First-principles data

strained cells' stresses (r2SCAN+rVV10) predicts that Ge2SeS (Pmc21) has a longitudinal modulus M passed to AMSET of 59 GPa.